compound & system & theory & remark & result \\
\hline
gaseous NCl2 & name: nitrogen dichloride & ωB97X-D3(BJ) & - & Hirshfeld atomic charge of N -0.09 e; Hirshfeld net atomic charge on each chlorine 0.04 e; Hirshfeld spin density on N 0.69; Hirshfeld spin on each Cl 0.16 \\
non-crystalline In–Ga–Zn oxide with [In]:[Ga]:[Zn] = 2:1:2 & metal atom (of those within 4 Å) whose 1s level changes most at an O vacancy (charge +2) & LAK ΔSCF on r2SCAN geometries & not checked against measurements; a learned potential made the glass; without the cell's charged background, about 0.2 eV higher per unit of positive charge; some sites include a lasting rearrangement of the glass & Zn 2p CLS (min. of 5 Zn sites, site BE minus average Zn BE in the defect-free film) -1.02 eV; maximum ΔE_B(Zn 2p) over 5 Zn-occupied sites, referenced to the mean for Zn in the defect-free film 0.50 eV \\
SiF3I on the Si-terminated (110) surface of Mo3Si & - & r2SCAN+rVV10//rev-vdW-DF2 & the same calculation in rev-vdW-DF2 missed its lab check & ΔE_ads (negative for stable adsorption) -0.53 eV; energy of formation from HF(g), SiH4(g), HI(g) and H2(g) -5.26 eV \\
the reaction MoOCl4* → MoCl4* + O* on Mo(110) precovered with 5.3 H per nm² & 1.12 nm² cell & rev-vdW-DF2 & the saddle has no imaginary mode on a rigid slab & Mo-O separation at the saddle point for the dissociating bond 2.60 Å; net charge on the adsorbate at the saddle point (Bader partitioning) -2.18 e; ZPE correction to the forward barrier 0.00 eV \\